First-principles data

At the SevenNet-l3i5+D3(BJ) (machine-learned potential) level, trigonal HfZr2SiC4 [P3m1] (+1.5% biaxial strain in the (11-20) plane) shows an energy difference ΔE with respect to the unstrained lattice of 4.581 meV per atom and a mean in-plane stress (negative in compression) of 3.387 GPa.
According to LDA, orthorhombic Cs2Pb2I2Cl3Br [Amm2] (+3.6% shear strain between [100] and [001]) has an energy difference ΔE with respect to the unstrained lattice of 0.181 meV per atom and a τ_shear of 0.075 GPa.
At the BEEF-vdW level, 4H-zinc monosulfide (+0.5% uniaxial strain along [0001]) shows an energy difference ΔE with respect to the unstrained lattice of 0.143 meV per atom and a σ (uniaxial, tension positive) of 0.545 GPa.
According to PET-MAD-S 1.6 (machine-learned potential), KLi2F3 [Immm] (+1.6% biaxial strain in the (010) plane, other dimensions held) has an energy difference ΔE with respect to the unstrained lattice of 2.078 meV per atom and a mean in-plane stress (negative in compression) of 1.741 GPa.
According to SevenNet-l3i5+D3(BJ) (machine-learned potential), tetragonal Cu2GaBTe4 [I-4] (-0.5% uniaxial strain along [100]) has an energy difference ΔE with respect to the unstrained lattice of 0.078 meV per atom and a σ (uniaxial, tension positive) of -0.197 GPa.
At the HSEsol level, tetragonal RuAl2 [I4/mmm] (-1.5% uniaxial strain along [110]) shows an energy difference ΔE with respect to the unstrained lattice of 3.483 meV per atom and a σ (uniaxial, tension positive) of -5.312 GPa.
At the PET-OMAD-S (machine-learned potential) level, tetragonal MoZn2Al [P4/mmm] (+3% shear strain between [100] and [001]) shows an energy difference ΔE with respect to the unstrained lattice of 4.131 meV per atom and a τ_shear of 3.118 GPa.
At the LDA level, rhombohedral tetraaluminium tricarbide (-1.5% uniaxial strain along [1-100], other dimensions held) shows an energy difference ΔE with respect to the unstrained lattice of 2.887 meV per atom and a σ (uniaxial, tension positive) of -5.361 GPa.
According to r2SCAN, monoclinic PbCd3S4 [Cm] (+3% biaxial strain in the (100) plane, other dimensions held) has an energy difference ΔE with respect to the unstrained lattice of 13.88 meV per atom and a mean in-plane stress (negative in compression) of 2.660 GPa.
According to GFN1-xTB (tight binding), trigonal ordered Si0.5Ge0.5 [P3m1] (+3% biaxial strain in the (0001) plane) has an energy difference ΔE with respect to the unstrained lattice of 19.19 meV per atom and a mean in-plane stress (negative in compression) of 4.152 GPa.
According to non-SCC DFTB (tight binding), c-boron nitride (+2% uniaxial strain along [001], other dimensions held) has an energy difference ΔE with respect to the unstrained lattice of 4.923 meV per atom and a σ (uniaxial, tension positive) of 12.26 GPa.
At the PET-OMat-S (machine-learned potential) level, Ti6Nb2VZn3 [Cmmm] (-1.2% biaxial strain in the (001) plane) shows an energy difference ΔE with respect to the unstrained lattice of 0.940 meV per atom and a mean in-plane stress (negative in compression) of -0.825 GPa.
According to PBEsol+D3, trigonal ordered InP0.75As0.25 [P3m1] (+2.4% uniaxial strain along [0001]) has an energy difference ΔE with respect to the unstrained lattice of 5.246 meV per atom and a σ (uniaxial, tension positive) of 2.673 GPa.
At the r2SCAN level, tetragonal TiSiC2 [P-4m2] (-0.5% uniaxial strain along [110]) shows an energy difference ΔE with respect to the unstrained lattice of 0.101 meV per atom and a σ (uniaxial, tension positive) of -0.520 GPa.
According to PET-MAD-S 1.6 (machine-learned potential), monoclinic Mg3Te2S [Cc] (-1.5% biaxial strain in the (001) plane) has an energy difference ΔE with respect to the unstrained lattice of 3.427 meV per atom and a mean in-plane stress (negative in compression) of -1.251 GPa.
At the PET-OMAD-S (machine-learned potential) level, tetragonal TaVCu6Zn4 [I4/mmm] (+3.6% shear strain between [110] and [001]) shows an energy difference ΔE with respect to the unstrained lattice of 5.042 meV per atom and a τ_shear of 3.533 GPa.
According to PBEsol, tetragonal AgIn2PSe2 [I-4m2] (+0.5% biaxial strain in the (001) plane) has an energy difference ΔE with respect to the unstrained lattice of 0.233 meV per atom and a mean in-plane stress (negative in compression) of 0.279 GPa.
According to PBEsol, M'-YTaO4 [P2/c] (-2% biaxial strain in the (100) plane) has an energy difference ΔE with respect to the unstrained lattice of 8.731 meV per atom and a mean in-plane stress (negative in compression) of -5.942 GPa.
According to PET-MAD-S 1.6 (machine-learned potential), hexagonal ScCuSi [P63/mmc] (+1.6% biaxial strain in the (0001) plane, other dimensions held) has an energy difference ΔE with respect to the unstrained lattice of 7.467 meV per atom and a mean in-plane stress (negative in compression) of 4.570 GPa.
According to PBEsol, monoclinic CaBiS2Br [C2/m] (+3% biaxial strain in the (010) plane, other dimensions held) has an energy difference ΔE with respect to the unstrained lattice of 9.702 meV per atom and a mean in-plane stress (negative in compression) of 1.758 GPa.
According to PBEsol, orthorhombic LaSbS2F2 [Pmn21] (+1.5% biaxial strain in the (001) plane) has an energy difference ΔE with respect to the unstrained lattice of 2.907 meV per atom and a mean in-plane stress (negative in compression) of 1.623 GPa.
At the r2SCAN level, GaAl3P2Bi2 [R3m] (+0.75% biaxial strain in the (0001) plane) shows an energy difference ΔE with respect to the unstrained lattice of 1.162 meV per atom and a mean in-plane stress (negative in compression) of 0.949 GPa.
At the vdW-DF3-opt1 level, tetragonal Be2SnSiP4 [I-4] (+2% biaxial strain in the (001) plane) shows an energy difference ΔE with respect to the unstrained lattice of 6.629 meV per atom and a mean in-plane stress (negative in compression) of 2.900 GPa.
According to HSE06, BaAs3 [C2/m] (+1.6% biaxial strain in the (001) plane) has an energy difference ΔE with respect to the unstrained lattice of 3.481 meV per atom and a mean in-plane stress (negative in compression) of 1.237 GPa.
At the LDA level, hcp gold [P63/mmc] (-1% uniaxial strain along [11-20]) (remark: doubtful: the k-mesh, or the interpolation on it, may be too coarse) shows an energy difference ΔE with respect to the unstrained lattice of 0.649 meV per atom and a σ (uniaxial, tension positive) of -1.337 GPa.
According to vdW-DF, Na2LiRhCl6 [R3] (-0.8% uniaxial strain along [0001]) has an energy difference ΔE with respect to the unstrained lattice of 0.104 meV per atom and a σ (uniaxial, tension positive) of -0.169 GPa.
According to PET-MAD-S 1.6 (machine-learned potential), monoclinic Ba2MgCdZn2Se6 [C2/m] (-0.8% biaxial strain in the (010) plane) has an energy difference ΔE with respect to the unstrained lattice of 0.801 meV per atom and a mean in-plane stress (negative in compression) of -0.607 GPa.
According to PBEsol, tetragonal NaLiAg2HfS4 [P-42m] (+2% biaxial strain in the (001) plane) has an energy difference ΔE with respect to the unstrained lattice of 4.622 meV per atom and a mean in-plane stress (negative in compression) of 1.499 GPa.
According to PET-MAD-S 1.6 (machine-learned potential), orthorhombic Bi2GeO5 [Cmc21] (+2% biaxial strain in the (001) plane) has an energy difference ΔE with respect to the unstrained lattice of 5.854 meV per atom and a mean in-plane stress (negative in compression) of 3.053 GPa.
At the r2SCAN level, rhombohedral magnesium selenide (MgSe) [R3m] (+3% uniaxial strain along [1-100]) shows an energy difference ΔE with respect to the unstrained lattice of 3.631 meV per atom and a σ (uniaxial, tension positive) of 1.508 GPa.
According to r2SCAN, trigonal LaCoPoO6 [P312] (+4.5% biaxial strain in the (0001) plane, other dimensions held) has an energy difference ΔE with respect to the unstrained lattice of 58.23 meV per atom and a mean in-plane stress (negative in compression) of 13.89 GPa.
At the HSE06 level, tetragonal WZnAl2 [I-4m2] (+1% biaxial strain in the (001) plane) shows an energy difference ΔE with respect to the unstrained lattice of 3.373 meV per atom and a mean in-plane stress (negative in compression) of 3.627 GPa.